Q: What does r2SCAN meta-GGA give for Ba$_2$GdO$_6$Re (Fm$\bar{3}$m)?
A: The maximum on-site magnetic moment is 6.80 μB, the magnetisation μ$_{0M}$ is 0.39 T, the absolute value of the spin polarization at E$_F$ is 100 % and the energetic preference for ferromagnetism over the lowest-lying alternative ordering is -11 meV per magnetic atom.

Task: estimate the r2SCAN meta-GGA result for GeKNaO$_3$ (Pna2$_1$).
Answer: magnetic moment 0.00 μ_B/atom

Task: estimate the r²SCAN+rVV10 result for Br$_4$CsHg$_2$ (P1).
Answer: mean atomic volume 36.7 A^3/atom

Task: estimate the HSE06 hybrid DFT result for MgO$_4$Sc$_2$ (Fd$\bar{3}$m).
Answer: computed direct band gap 5.73 eV

Task: estimate the r2SCAN meta-GGA result for SmRh3C (Pm-3m) (remark: 4f moments left out).
Answer: magnetic moment 0.00 μ_B/atom

Q: What does strained cells' levels (r²SCAN, without spin-orbit coupling) give for BiNSr$_4$Te (P4/nmm) (temperature: 600, bands: hse06, carriers: holes, doping: 19)?
A: The valence-band deformation potential is 1.3 eV.

Q: What does r²SCAN+rVV10 give for the (001) surface of Ba4P2O (Pbca)?
A: The γ$_{surf}$ is 0.59 J m⁻².

Q: What does G0W0@r²SCAN give for SbSn$_4$Te$_7$ (P$\bar{3}$m1)?
A: The band narrowing at E$_F$ from r2SCAN to G0W0 is -1 %, the occupied band width W$_{occ}$ (G0W0 starting from r²SCAN) is 7.94 eV and the Z(E$_F$) from r2SCAN-based G0W0 is 0.727.